Simulation summary

| Crystal | Space group | System | Method | Remark | Result |
|---|---|---|---|---|---|
| La₃YIn₄ | #123 | neutral In_La center (8-fold site), 32-atom supercell, elemental reference states | r2SCAN+SOC | doubtful: it includes the strain energy of another functional's geometry | formation energy E_f 1.07 eV |
| LaCoGe₂ | - | slab model of the (001) surface, ≈8 Å thick, Co → Fe substitution at the outermost Co sites | DFT-PBEsol | - | computed E_gap 0.00 eV |
| TiW₆ | #166 | Ta_Ti center, site fraction 1/4 | r2SCAN+SOC | - | electronic density of states near the Fermi level (within about 0.4 eV) 0.407 states/eV per atom |
| Cs₃Rb₃Bi₂ | - | slab model of the (112̄0) surface, ≈10 Å thick, Cs → Na substitution at the outermost Cs sites | optB88-vdW | doubtful | WF 2.34 eV |